Computed values

Within MACE-MPA-0 (machine-learned potential), zirconium titanate (ZrTiO4) (#13) (+2% (010) biaxial strain) is found to have a volume of 13.6 Å³ per atom.